At the RPBE level, Zn3Hf (Pm-3m) shows a lowest optical phonon at the zone centre (negative if imaginary) of 106.8 cm⁻¹. According to DFT-PBEsol, ScSi2TaO8 (I-4m2) (+1.5% biaxial strain in the (110) plane, other dimensions held) has a lowest optical phonon at the zone centre (negative if imaginary) of 153.6 cm⁻¹, a mean electronic relative permittivity of 4.440 and a long-wavelength refractive index (mean over directions) of 2.107. According to PET-OMat-S+D3(BJ) (machine-learned potential), Na2CoGaO4 (C2/m) (+2.4% uniaxial strain along [010]) has a lowest optical phonon at the zone centre (negative if imaginary) of 176.9 cm⁻¹. According to DFT-PBE, Al2PAs (P-4m2) (shear strain of +3% between the [100] and [001] directions) has a lowest optical phonon at the zone centre (negative if imaginary) of 120.8 cm⁻¹, a mean electronic relative permittivity of 8.819 and a long-wavelength refractive index (mean over directions) of 2.970. According to DFT-PBEsol, sodium lanthanum titanate (NaLaTi2O6) (I-42m) ((001) in-plane biaxial strain of -2.4%) has a lowest optical phonon at the zone centre (negative if imaginary) of -105.3 cm⁻¹, a mean electronic relative permittivity of 6.597, a long-wavelength refractive index (mean over directions) of 2.568 and a birefringence (extraordinary less ordinary index) of -0.029. At the DFT (LDA) level, 2H-WSe2 (P63/mmc) (+2% biaxial strain in the (0001) plane) shows a lowest optical phonon at the zone centre (negative if imaginary) of 24.39 cm⁻¹. At the DFT (LDA) level, Ga2TeSe (P-6m2) shows a lowest optical phonon at the zone centre (negative if imaginary) of 19.40 cm⁻¹. At the PET-MAD-S 1.6 (machine-learned potential) level, TaWMoN3 (R3) shows a lowest optical phonon at the zone centre (negative if imaginary) of 156.2 cm⁻¹. According to PET-MAD-S 1.6 (machine-learned potential), Ag2AlGaSe4 (I-4) has a lowest optical phonon at the zone centre (negative if imaginary) of 32.94 cm⁻¹. At the GFN1-xTB (tight binding) level, luzonite-type Ga3InN4 shows a lowest optical phonon at the zone centre (negative if imaginary) of 104.1 cm⁻¹. According to DFT-PBE, Zn3CdS4 (P3m1) (uniaxially strained by +0.8% along [0001]) has a lowest optical phonon at the zone centre (negative if imaginary) of 43.22 cm⁻¹ and a mean electronic relative permittivity of 5.989. According to DFT-PBEsol, 3C-SiC (F-43m) (+3% biaxial strain in the (110) plane, other dimensions held) has a lowest optical phonon at the zone centre (negative if imaginary) of 714.9 cm⁻¹, a mean electronic relative permittivity of 7.265 and a long-wavelength refractive index (mean over directions) of 2.695. Experiment gives unstrained SiC (cubic, F-43m) a refractive index of 2.65 (at 589 nm). Experiment gives unstrained SiC (zincblende, F-43m) an electronic permittivity of 6.48. At the DFT-PBE level, SnSi2O6 (C2) (constrained to the GeSi2O6 lattice) shows a lowest optical phonon at the zone centre (negative if imaginary) of 118.7 cm⁻¹, a mean electronic relative permittivity of 2.887 and a long-wavelength refractive index (mean over directions) of 1.699. According to DFT-PBEsol, LiCdPtSn (F-43m) has a lowest optical phonon at the zone centre (negative if imaginary) of 112.3 cm⁻¹. According to SevenNet-0 (machine-learned potential), hcp copper ((0001) in-plane biaxial strain of -1.6%) has a lowest optical phonon at the zone centre (negative if imaginary) of 98.08 cm⁻¹. At the DFT-PBEsol level, Na2TaNbO6 (R3) shows a lowest optical phonon at the zone centre (negative if imaginary) of 66.43 cm⁻¹, a mean electronic relative permittivity of 5.411, a long-wavelength refractive index (mean over directions) of 2.326 and a birefringence (extraordinary less ordinary index) of -0.020.